Calculated properties

[r²SCAN ΔSCF on r²SCAN+rVV10 geometries] half-monolayer (2×1) phase of O in triply coordinated sites on Mo(110), surface Mo atom (bonded to O, H and 10 Mo; 1.2 Å below the adsorbate-free surface's top heavy atom) beside the adsorbed product of the step SiH3(NiPr2) → SiH3* + NiPr2*, surface coverage 0.89 nm⁻² (remark: its lab check passed, but had no case like this; the product may have lower forms): Mo 3d5/2 binding energy (referenced to the Fermi level, calibrated to one measured line) = 227.97 eV, Mo 3d5/2 core-level shift with respect to the substrate line = 0.08 eV, initial-state contribution to the Mo 3d5/2 core-level shift relative to the substrate peak = 0.19 eV, relaxation contribution to the Mo 3d5/2 chemical shift with respect to the substrate peak = -0.11 eV
[PBEsol ΔSCF on r²SCAN+rVV10 geometries] bare (111) surface of cubic bixbyite In2O3, Mo atom (bonded to 2 O and 2 Cl, and to O of the surface) of intact adsorbed MoO2Cl2, surface coverage 0.56 nm⁻² (remark: its lab check passed, but had no case like this; its calibration, in a metal, may not carry over; at best metastable, as a reacted form is lower; less sure, as electrons probably drifted into a level that the hole pulls down; functionals disagree widely; less sure for a transition metal in a compound): Mo 3d5/2 core-level binding energy (CLBE, from the surface's pre-adsorption vacuum level, aligned to one measured peak) = 237.12 eV
[PBEsol ΔSCF on r²SCAN+rVV10 geometries] adsorbate-free Pd(111), Mo atom (in C5MoO5; bonded to 4 C and O, and to 2 Pd of the surface) of reacted Mo(CO)6 (split into C5MoO5 (on Pd) and CO (on Pd)), surface coverage 0.95 nm⁻² (remark: its lab check passed, but had no case like this; its calibration, in a metal, may not carry over; other products may be lower; less sure for a transition metal in a compound): Mo 3d5/2 binding energy (referenced to the Fermi level, calibrated to one measured line) = 227.62 eV